Calculated properties

Calculations on BaCa3Ge4O12 in Pm (-1.2% biaxial strain in the (100) plane) with PBEsol yield a length of lattice vector a of 5.401 Å, a b of 7.459 Å, a c of 5.299 Å, a theoretical density of 5.757 g/cc, a ⟨dNN⟩ of 1.999 Å and a shortest bond length from Ca to its first coordination sphere of 2.349 Å.

With r2SCAN, we obtain for YNiGe2 in Cmcm, orthorhombic (+3% (010) biaxial strain) a length of lattice vector a of 4.225 Å, a b of 16.17 Å, a c of 4.229 Å, a theoretical density of 6.733 g/cc, a ⟨dNN⟩ of 2.508 Å and a shortest bond length from Ge to its first coordination sphere of 2.278 Å.